With rev-vdW-DF2, we obtain for AlMe2(OiPr) adsorbed on θ-TaN(0001), with a full layer of NH in the places of the next N (coverage 1.12 per nm², intact) (remark: not checked against measurements; an idealized termination; counts from the monomer, though the vapour can be largely dimers) an E_slab+ads − E_slab − E_ads,free of -1.00 eV.